With AM05, we obtain for the (101) surface plane of Y5NiAu4 in P4/mmm (13.8 Å film) a work function of 2.77 eV.

Calculations on the (11-20) surface of BaNbRhO6 in P312 (10.5 Å film) with DFT-HSE06 yield a largest spin moment on one atom of 0.689 μB.

With DFT-r2SCAN, we obtain for Ti_Mo in molybdenum mononitride in P3m1 (1 in 18) a substitution energy of -3.59 eV.

Calculations on Pb_W in Ba2WO5 in Pnma (1 in 4) with DFT-r2SCAN (remark: doubtful: the cells may differ in a second way, such as a distortion that only some of them made, so their differences needn't come from the stated change) yield a mean distance from the doped site to its 6 nearest neighbours of 2.245 Å.

With DFT-PBEsol, we obtain for VGe in P2_13 a density of states within about 0.2 eV of the Fermi level of 0.536 states/eV per atom.

With revTPSS, we obtain for neutral V_Si (site 1 of 2) in Nb3WSi2C6 in P3m1 (36-atom cell) a density of states within about 0.4 eV of the Fermi level of 0.449 states/eV per atom.

With PBE0, we obtain for As substituting for Te (site 4 of 4) in Cd5HgS2Te4 in P3m1 (1 in 12) a calculated widest gap near the Fermi level of 0.737 eV and a calculated gap between filled and empty levels of 0.000 eV.

With HSE12s, we obtain for the (110) surface plane of BaPt3As in Cmcm (10.9 Å film) a density of states within about 0.2 eV of the Fermi level of 0.311 states/eV per atom.